Computed values

## neutral Fe atom interacting with a neutral Hf atom in vacuum, classical trajectories on the repulsive branch of the lowest potential curve found, at the stated c.m. energy
scalar-relativistic MP2 results
remark: not checked against measurements; less sure, as one determinant describes the pair poorly; far from CCSD(T), as second order isn't enough
momentum-transport cross section for collisions at 100 eV: 3.72 Å²
momentum-transport cross section for collisions at 300 eV: 2.53 Å²